Q: What does DFT-r2SCAN give for Li2GeOSe2(100) surface (space group Cmc2_1)?
A: The valence band maximum below the vacuum level is 5.54 eV.

Q: What does DFT-r2SCAN give for perovskite SrBiO3(010) surface?
A: The valence band maximum below the vacuum level is 5.20 eV.

Q: What does DFT-r2SCAN give for MgB2O4(110) surface (space group I-4)?
A: The valence band maximum below the vacuum level is 7.53 eV.

Q: What does DFT-r2SCAN give for Zn3(BO3)2(011) surface (space group Pnnm)?
A: The valence band maximum below the vacuum level is 6.42 eV.

Task: estimate the DFT-r2SCAN result for AlSi2As(100) surface (space group I-42d).
Answer: valence band maximum below the vacuum level 4.88 eV

Q: What does r²SCAN+rVV10 give for Cd2SnGeN4(010) surface (space group Pc)?
A: The valence band maximum below the vacuum level is 5.53 eV.

Task: estimate the DFT-r2SCAN result for the (101) surface of NbBO4 (space group I41/amd).
Answer: valence band maximum below the vacuum level 7.44 eV

Q: What does r²SCAN+rVV10 give for VO(NO3)3(100) surface (space group P2_1/c)?
A: The valence band maximum below the vacuum level is 8.90 eV.

Task: estimate the DFT-r2SCAN result for CaSi4O9(010) surface (space group P2_1/c).
Answer: valence band maximum below the vacuum level 6.39 eV

Task: estimate the DFT-r2SCAN result for the (100) surface of SbO2F (space group C2/c).
Answer: valence band maximum below the vacuum level 8.87 eV

Task: estimate the r²SCAN+rVV10 result for Hg3V2O6(01-1) surface (space group P-1).
Answer: valence band maximum below the vacuum level 7.09 eV

Q: What does DFT-r2SCAN give for SrCa2P2(0001) surface (space group P-3m1)?
A: The valence band maximum below the vacuum level is 3.08 eV.

Task: estimate the DFT-r2SCAN result for willemite-type Zn2GeO4(21-31) surface.
Answer: valence band maximum below the vacuum level 6.79 eV

Q: What does DFT-r2SCAN give for Cu2TiO3(110) surface (space group P4/mmm)?
A: The valence band maximum below the vacuum level is 5.19 eV.

Q: What does r²SCAN+rVV10 give for HfTi3O8(010) surface (space group P2/c)?
A: The valence band maximum below the vacuum level is 7.93 eV.

Task: estimate the vdW-DF-cx result for ThTe3(001) surface (space group P2_1/m).
Answer: valence band maximum below the vacuum level 5.56 eV

Q: What does r²SCAN+rVV10 give for In2GaAlAs4(11-20) surface (space group R3m)?
A: The valence band maximum below the vacuum level is 5.26 eV.

Task: estimate the DFT-r2SCAN result for CaSi2B2O8(1-10) surface (space group P-1).
Answer: valence band maximum below the vacuum level 6.34 eV

Task: estimate the r²SCAN+rVV10 result for CuInTiS4(110) surface (space group P4_122).
Answer: valence band maximum below the vacuum level 5.73 eV

Q: What does DFT-r2SCAN give for the (100) surface of Rb2GeW3O12 (space group P4332)?
A: The valence band maximum below the vacuum level is 6.85 eV.

Q: What does r²SCAN+rVV10 give for LiAl2AsS2(001) surface (space group I-4m2)?
A: The valence band maximum below the vacuum level is 4.04 eV.

Q: What does r²SCAN+rVV10 give for the (10-10) surface of La3AgSnS7 (space group P63)?
A: The valence band maximum below the vacuum level is 5.83 eV.

Q: What does r²SCAN+rVV10 give for the (11-20) surface of SiNF (space group R3m)?
A: The valence band maximum below the vacuum level is 8.07 eV.

Q: What does r²SCAN+rVV10 give for the (101) surface of Ba3PbO5 (space group P4/ncc)?
A: The valence band maximum below the vacuum level is 4.21 eV.